DFT results

[r²SCAN] monoclinic Mg₈PdSi₂ (C2/m): mean Bader charge on magnesium atoms = 1.42 e, mean Bader charge on palladium atoms = -4.61 e, mean Bader charge on silicon atoms = -3.36 e